Computed values

2H-niobium disulphide (P6_3/mmc, hexagonal), Ir_{Nb} center, sublattice concentration 1/8 by r2SCAN+D3(BJ)+SOC (remark: doubtful: the cells may differ in a second way, such as a distortion that only some of them made, so their differences needn't come from the stated change) -> density of electronic states g(E) within roughly 0.4 eV on either side of the Fermi level 0.364 states/eV per atom
Ti3Ag3S8 (R-3m, rhombohedral), neutral V_{S} center (next to 1 Ag and 3 Ti), supercell size: 28 atoms, reference: pure elements by r2SCAN+D3(BJ)-ATM -> defect formation enthalpy ΔHf 3.19 eV
Re2S3Se (P-1, triclinic) by HSE06+D3(BJ) (remark: doubtful: it includes the strain energy of another functional's geometry) -> ΔEf -0.64 eV/atom
Sc8P2As2BiSb3 (C2/m) by PET-OMat-S (machine-learned potential) -> volume 22.8 Å3/atom
CaNiSiGe2 (I4mm) by MACE-MPA-0 (machine-learned potential) -> arithmetic mean of the Voigt and Reuss shear moduli 33.05 GPa, E_Hill 87.04 GPa, C11 112.6 GPa, C12 51.81 GPa, C13 61.78 GPa, C33 145.8 GPa
Ti4NbRu5 (P4/mmm, tetragonal) by DFT (PBEsol) -> bulk modulus K 240 GPa
Ga6AlP2As5 (Cm), Zn substituting for Ga (site 6 of 6), 1 in 12 by HSE06 hybrid DFT -> calculated largest gap near EF 1.639 eV, calculated energy of the lowest unoccupied state relative to the highest occupied state 0.000 eV
Ca2Mg3Y (P4/mmm, tetragonal), In_{Mg} center (14-fold site), sublattice concentration 1/12 by r2SCAN+SOC -> substitution energy -1.24 eV
Ir3RuO8 (Immm) by r2SCAN meta-GGA -> ΔEf -1.02 eV/atom
ScTiN (Pnma) by HSE06 hybrid DFT -> density of electronic states g(E) within roughly 0.4 eV on either side of the Fermi level 0.512 states/eV per atom
Pb3Zn2S5 (C2/m, monoclinic), (010) facet, thickness t = 4.1 Å by DFT (PBEsol) -> conduction band minimum below the vacuum level 3.66 eV
IrNiO4 (P2/c, monoclinic) by PET-OMat-S (machine-learned potential) -> lowest ω_opt(Γ) (< 0 if imaginary) 137.7 cm^-1
Pd2Au3In8 (Cmmm, orthorhombic), (010) facet, thickness t = 13.0 Å by r2SCAN meta-GGA (remark: doubtful) -> density of electronic states g(E) within roughly 0.2 eV on either side of the Fermi level 0.389 states/eV per atom
SrAgBi (F-43m, cubic), (110) facet, thickness t = 7.5 Å by r2SCAN+D3(BJ) -> conduction band minimum below the vacuum level 3.28 eV
Cd3S2Se (Cc, monoclinic), (010) facet, thickness t = 7.3 Å by r2SCAN meta-GGA -> γ_surf 0.37 J/m2
MoSi2 (Pnma), Re substituting for Mo, 25% Re by MS-B86bl -> density of electronic states g(E) within roughly 0.4 eV on either side of the Fermi level 0.198 states/eV per atom